First-principles data

Calculations on Pd_Ti in Ti2CN (space group I41/amd) (alloy with an ordered atomic arrangement) with optB86b-vdW on r²SCAN geometries (remark: not checked against measurements) yield a dissolution energy of Pd with elemental bulk Pd and Ti as reference states of 6.07 eV.